the Mn_Si substitutional defect at the (131) twin boundary in C54-type TiSi2 (on the Si site 3.2 Å from the boundary plane, 1 solute atom per 0.73 nm², a < b < c setting) was studied in r2SCAN (remark: not checked against measurements), where its segregation energy E_seg (zero: solute substituting in bulk TiSi2, negative: bound) equals -0.35 eV.